DFT results

At the HSE06 ΔSCF level, a Si atom (bonded to 4 O at 1.62 to 1.65 Å; 3.9 Å from the defect's centre; 2.3 Å into the amorphous SiO2 from the other interface) at interstitial H (charge +1; 5.4 Å into the amorphous SiO2 from the interface) in a stack of atomistic model 2 of SiO2 on the (001) surface of silicon (remark: atoms' shifts narrowly missed their lab check; one small model of the interface; the frozen core made Si's shifts 12% too large in test molecules; includes this model's interface dipole) shows a Si 2p core-level shift relative to the mean binding energy inside defect-free Si of 5.03 eV.
According to HSE06 ΔSCF, a Si atom (bonded to 2 O at 1.63 to 1.77 Å and 2 C at 1.86 to 1.88 Å; 3.2 Å from the defect's centre; 0.7 Å into the 4H-SiC from the interface) at a Si vacancy (charge +1; spin moment 1 μB; 0.7 Å into the 4H-SiC from the interface) in a stack of SiO2 film on (11-20)-oriented 4H-SiC (remark: atoms' shifts narrowly missed their lab check; one small model of the interface; the mean of any spin-split line; includes a wider rearrangement of the stack; atoms move off their sites; the frozen core made Si's shifts 12% too large in test molecules) has a Si 2p core-level shift relative to the same atom in the defect-free structure of 1.67 eV.